First-principles data

Formula & Symmetry & System & Method & Remark & Result \\
\hline
ZnN$_{6}$ & P2$_{1}$/c & (001) plane strained biaxially by +1% & r2SCAN+D3(BJ) & without LO-TO splitting & highest zone-center phonon 2277 cm-1 \\
BeC$_{2}$ & P4$_{2}$/mnm & - & GLLB-SC & - & calculated band gap 2.69 eV \\